First-principles data

When CsCl-type RuSi is calculated with DFT (PBEsol) (remark: without LO-TO splitting), the top optical phonon is 242 cm-1.
We ran DFT (PBEsol) on NaAlSbH (P63mc) and found that its static permittivity is 13.4.
We ran vdW-DF3-opt2 on BSe (P63/mmc, hexagonal) (remark: doubtful: it includes the strain energy of another functional's geometry) and found that its energy of formation is 0.98 eV/atom.
We ran DFT (PBEsol) on KBr2 (C2/m, monoclinic) (+1.5% biaxial strain in the (100) plane) and found that its longest distance from K to its first shell of neighbours is 3.385 Å and its strain normal to the (100) plane is -2.200 %.